1. rock-salt LiF (100)/cubic LiBr (110) interface, lattice match 3: r2SCAN+rVV10 work of separation 0.242 J/m², shortest distance across 2.03 Å, interface dipole -1.82 eV
2. Au₃Ir–a-Al₂O₃ interface: r2SCAN with HSE06 band edges (remark: a learned potential made the glass; doubtful) hole barrier 3.29 eV